First-principles data

r²SCAN gives NbFe2Rh3 [P4/mmm, No. 123] a ρ_calc of 10.42 g/cm^3, a formation energy with respect to competing phases of 26 meV/atom, a cohesion energy of 5.71 eV/atom and a N(E_F) of 0.57 per eV per atom.

r2SCAN+U predicts that Co2As2O7 [P-31m, No. 162] has a ρ_calc of 4.23 g/cm^3 and a formation energy with respect to competing phases of 35 meV/atom.

r²SCAN predicts that Ca3LaGaSb4 [Pca2_1, No. 29] has a calculated min. direct gap of 0.22 eV.

r2SCAN+U gives AgCuF3 [P-1] a net magnetic moment μ of 0.0 μ_B/atom.

the RPA on two polymorphs gives AlPO4 [I-4, No. 82] a change in the energy above the starting phase on going from DFT to RPA of 0.0 meV/atom, a RPA energy relative to the starting structure of 0.0 meV/atom and a reduction in the energy above the starting structure due to the RPA correction of 0.0 meV/atom.

r2SCAN+U gives AlV2O5 [C2/c, No. 15] a largest altermagnetic band splitting of 0.58 eV, a mean altermagnetic spin-splitting energy ⟨ΔE⟩ of 0.121 eV and an altermagnetic (AM) stabilisation energy ΔE = min(E_non-AM) − min(E_AM) of 0.0 meV per magnetic atom.

r²SCAN predicts that Mn4Ge [C2/m, No. 12] has an incompressibility of 77 GPa.

r2SCAN+rVV10 predicts that Zr2TiMo4Se14 [P312, No. 149] has a ΔH_f of -1.0 eV/atom.